Computed values

formula; space group; system; theory; theoretical energy gap E_g of the underlying band structure [eV]
silver gallium aluminum oxide (Ag₂GaAlO₄); P3̄m1; temperature: 300, carriers: holes, doping: 19; r²SCAN's bands with HSE06's correction to the gap (without spin-orbit coupling); 2.42